* Al₂Ca₃Si₃O₁₂ (Ia3̄d, No. 230), 300 K: r²SCAN median mean free path Λ of thermal energy carriers 70 nm, v_median of heat-carrying phonons 5.2 km s⁻¹, median τ of heat-carrying phonons 14 ps
* niobium cobalt aluminum antimonide (Nb₂Co₂AlSb) (I4̄2d, No. 122): GW (G₀W₀@r2SCAN) calculated Eg^dir 0.89 eV, calculated band gap including spin-orbit coupling 0.88 eV, calculated minimum direct band gap with spin-orbit coupling 0.88 eV
* C₁₆H₁₄N₂O₁₀ (P1̄, No. 2): r2SCAN+rVV10 shifted to the HSE06 gap Vd 11
* barium gold phosphide (Ba₆AuP) (P3̄1c, No. 163), 197Au Mössbauer spectrum: r²SCAN Au quadrupole splitting -0.14 mm/s, Au-site Vzz -1.33 ×10²¹ V/m², electric field gradient asymmetry η at the gold nucleus 0.00
* Lu2O3 (R-3c), holes: HSE06+SOC thermoelectric power at 900 K and a carrier density of 1e+18 cm⁻³ 909 μV/K, thermoelectric power at 900 K and a carrier density of 1e+19 cm⁻³ 710 μV/K, thermoelectric power at 900 K and a carrier density of 1e+20 cm⁻³ 512 μV/K, thermoelectric power at 900 K and a carrier density of 1e+21 cm⁻³ 313 μV/K
* Ni₂AgTeO₆ (P1, No. 1): r2SCAN+U one-dimensional rms displacement of Ag atoms at 298 K 0.076 Å, one-dimensional rms displacement of Ni atoms at 298 K 0.073 Å, one-dimensional rms displacement of Te atoms at 298 K 0.058 Å, one-dimensional rms displacement of O atoms at 298 K 0.080 Å
* Sc₄AgAu₂Ga intermetallic (R3̄m, No. 166): r²SCAN Au-site Vzz 0.49 ×10²¹ V/m², electric field gradient asymmetry η at the gold nucleus 0.00, Au quadrupolar coupling constant CQ (absolute value) 6.53 MHz, highest NQR transition frequency for Au 3.27 MHz
* Mg2AuZn (P4/mmm): r²SCAN Au quadrupolar coupling constant CQ (absolute value) 43.7 MHz, highest NQR transition frequency for Au 21.9 MHz
* Y2Co3NiP4 (P-4m2): r2SCAN+SOC m_orb(Y) for M ∥ c -0.003 μ_B, orbital magnetic moment of yttrium with spins along the a axis -0.002 μ_B
* potassium gold sulfide (KAuS₂) (P4/mbm, No. 127), 197Au Mössbauer spectrum: r2SCAN+rVV10 Au quadrupole splitting 2.54 mm/s, Au-site Vzz 23.2 ×10²¹ V/m², electric field gradient asymmetry η at the gold nucleus 0.45
* Ba3NiO4 (R-3): HSE calculated Eg^dir 3.61 eV
* L12 Mn₃Sb: r2SCAN+SOC m_orb(Mn) for M ∥ c 0.025 μ_B, m_orb(Sb) for M ∥ c 0.001 μ_B, orbital magnetic moment of manganese with spins along the a axis 0.016 μ_B, orbital magnetic moment of antimony with spins along the a axis 0.003 μ_B
* SnCdSbAs (Cc, No. 9): r2SCAN+rVV10 √⟨u_a²⟩ of Sb at 298 K 0.116 Å, root mean square displacement (RMSD) of Sb along the crystallographic b axis at 298 K 0.116 Å, u_rms,∥c(Sb, 298 K) 0.126 Å, √⟨u_a²⟩ of As at 298 K 0.116 Å, root mean square displacement (RMSD) of As along the crystallographic b axis at 298 K 0.116 Å, u_rms,∥c(As, 298 K) 0.111 Å
* YScRhPt intermetallic (P4mm, No. 99): r²SCAN Rh-site Vzz -0.13 ×10²¹ V/m², electric field gradient asymmetry η at the rhodium nucleus 0.00, Pt-site Vzz -3.40 ×10²¹ V/m², electric field gradient asymmetry η at the platinum nucleus 0.00
* Ca5Ge2Bi (I4/mcm): r²SCAN E_above_hull 0.0 meV per atom, E_coh per atom 3.42 eV atom⁻¹, formation energy with SOC -0.857 eV atom⁻¹
* Sr₄AuIn intermetallic (Pnma, No. 62), 197Au Mössbauer spectrum: r²SCAN Au quadrupole splitting -1.36 mm/s, Au-site Vzz -12.7 ×10²¹ V/m², electric field gradient asymmetry η at the gold nucleus 0.20
* P63/mmc TaS2(0001) on R-3m Bi2Te3(0001): r2SCAN+rVV10 with HSE06 band edges (remark: this method failed a lab check: a barrier's change between two metals on one substrate) barrier height ΦBn 0.16 eV, barrier height ΦBp -0.08 eV
* Nb6AuAl (Pm-3): r²SCAN Curie temperature (Tc) 60 K, mean-field ordering temperature 68 K, Curie-Weiss temperature θCW 68 K, spin-wave bandwidth 159 meV
* SrIrAl₁₁ intermetallic (C2/m, No. 12): r²SCAN Ir-site Vzz 2.48 ×10²¹ V/m², electric field gradient asymmetry η at the iridium nucleus 0.01
* lanthanum iron nitride (La₂FeN₂) (I4/mmm, No. 139): r2SCAN+SOC m_orb(La) for M ∥ c -0.004 μ_B, orbital magnetic moment of lanthanum with spins along the a axis -0.007 μ_B
* NbRhPtCu intermetallic (I4̄m2, No. 119): r²SCAN Pt-site Vzz 5.02 ×10²¹ V/m², electric field gradient asymmetry η at the platinum nucleus 0.00
* Rh(110)–monolayer WSe₂ interface: r2SCAN+rVV10 vacuum level shift on adding the 2D layer -0.271 eV
* Ru₄RhPt₄ intermetallic (I4/mmm, No. 139): r²SCAN Pt-site Vzz 2.51 ×10²¹ V/m², electric field gradient asymmetry η at the platinum nucleus 0.07
* niobium nickel boride (NbNiB₂) (Pnma, No. 62): r2SCAN+SOC (remark: The undoped crystal's own electrons and holes change the coefficient by 10 μV/K or more up to 10²¹ per cm³ at 300 K, up to 10²¹ at 600 K and up to 10²¹ at 900 K, and the second set's often at heavier doping and lower temperature too. Those values, of which some even have their sign reversed, hang on the overlap, and on giving electrons and holes the same relaxation time. r2SCAN can close a real gap) thermoelectric power of the undoped crystal at 600 K -3 μV/K, thermoelectric power of the undoped crystal at 900 K -5 μV/K